Relaxed structures from a DFT study of perovskite SrHfO3 with 1 In for Hf and 1 Nb for Hf in 8 formula units; lowest arrangement found, stress-free

They can include metastable forms, forms that only their symmetry keeps from distorting, and reference structures, such as a clean host or a free molecule. Many lattices were held, and may come from another functional. Learned potentials proposed many of the starting structures, and made any amorphous part.

A crystal, started in the perovskite structure (Hf6InNbSr8O24), relaxed in PBEsol with the lattice free:
{"group": "P-1", "cell": {"a": 8.117, "b": 8.134, "c": 8.154, "alpha": 89.56, "beta": 89.91, "gamma": 89.98}, "sites": [["Hf", "1a", 0, 0, 0], ["Hf", "1b", 0, 0, 0.5], ["Hf", "1c", 0, 0.5, 0], ["Hf", "1d", 0.5, 0, 0], ["Hf", "1f", 0.5, 0, 0.5], ["Hf", "1g", 0, 0.5, 0.5], ["In", "1h", 0.5, 0.5, 0.5], ["Nb", "1e", 0.5, 0.5, 0], ["O", "2i", 0.0352, 0.251, 0.9642], ["O", "2i", 0.039, 0.4652, 0.2483], ["O", "2i", 0.0393, 0.9641, 0.7504], ["O", "2i", 0.0404, 0.7507, 0.4651], ["O", "2i", 0.2451, 0.4692, 0.547], ["O", "2i", 0.2495, 0.0479, 0.4727], ["O", "2i", 0.2508, 0.9764, 0.047], ["O", "2i", 0.2562, 0.5386, 0.9713], ["O", "2i", 0.4566, 0.7552, 0.4643], ["O", "2i", 0.4608, 0.9659, 0.7519], ["O", "2i", 0.4623, 0.4659, 0.2341], ["O", "2i", 0.4677, 0.256, 0.9661], ["Sr", "2i", 0.2494, 0.2394, 0.2355], ["Sr", "2i", 0.2511, 0.233, 0.7357], ["Sr", "2i", 0.2514, 0.7317, 0.241], ["Sr", "2i", 0.2529, 0.7354, 0.7251]]}

A crystal, started in the perovskite structure (Hf6InNbSr8O24), relaxed in r2SCAN+rVV10 with the lattice free:
{"group": "P-1", "cell": {"a": 8.129, "b": 8.141, "c": 8.158, "alpha": 89.74, "beta": 89.92, "gamma": 89.98}, "sites": [["Hf", "1a", 0, 0, 0], ["Hf", "1b", 0, 0, 0.5], ["Hf", "1c", 0, 0.5, 0], ["Hf", "1d", 0.5, 0, 0], ["Hf", "1f", 0.5, 0, 0.5], ["Hf", "1g", 0, 0.5, 0.5], ["In", "1h", 0.5, 0.5, 0.5], ["Nb", "1e", 0.5, 0.5, 0], ["O", "2i", 0.0332, 0.2509, 0.9652], ["O", "2i", 0.0366, 0.4662, 0.2482], ["O", "2i", 0.0377, 0.9653, 0.7503], ["O", "2i", 0.0383, 0.7507, 0.4663], ["O", "2i", 0.2453, 0.4696, 0.5432], ["O", "2i", 0.2494, 0.0446, 0.4728], ["O", "2i", 0.2508, 0.977, 0.0445], ["O", "2i", 0.256, 0.5363, 0.9719], ["O", "2i", 0.4593, 0.7549, 0.4659], ["O", "2i", 0.4624, 0.9672, 0.7519], ["O", "2i", 0.4644, 0.4676, 0.2345], ["O", "2i", 0.4693, 0.2559, 0.9673], ["Sr", "2i", 0.2496, 0.2407, 0.2382], ["Sr", "2i", 0.2512, 0.2352, 0.7365], ["Sr", "2i", 0.2513, 0.734, 0.2424], ["Sr", "2i", 0.2527, 0.7365, 0.7272]]}

A crystal, started in the perovskite structure (Hf6InNbSr8O24), relaxed in LDA with the lattice free:
{"group": "P-1", "cell": {"a": 8.045, "b": 8.065, "c": 8.083, "alpha": 89.51, "beta": 89.91, "gamma": 89.98}, "sites": [["Hf", "1a", 0, 0, 0], ["Hf", "1b", 0, 0, 0.5], ["Hf", "1c", 0, 0.5, 0], ["Hf", "1d", 0.5, 0, 0], ["Hf", "1f", 0.5, 0, 0.5], ["Hf", "1g", 0, 0.5, 0.5], ["In", "1h", 0.5, 0.5, 0.5], ["Nb", "1e", 0.5, 0.5, 0], ["O", "2i", 0.0372, 0.251, 0.9627], ["O", "2i", 0.04, 0.4637, 0.2484], ["O", "2i", 0.041, 0.9625, 0.7504], ["O", "2i", 0.0413, 0.7507, 0.4634], ["O", "2i", 0.2454, 0.4689, 0.5483], ["O", "2i", 0.2495, 0.0494, 0.4718], ["O", "2i", 0.2507, 0.9752, 0.0492], ["O", "2i", 0.2561, 0.5408, 0.9712], ["O", "2i", 0.4558, 0.755, 0.463], ["O", "2i", 0.4592, 0.9646, 0.7519], ["O", "2i", 0.4615, 0.4648, 0.2348], ["O", "2i", 0.4658, 0.256, 0.9651], ["Sr", "2i", 0.2495, 0.2385, 0.2341], ["Sr", "2i", 0.2513, 0.2316, 0.7348], ["Sr", "2i", 0.2513, 0.7301, 0.2403], ["Sr", "2i", 0.253, 0.7344, 0.7239]]}
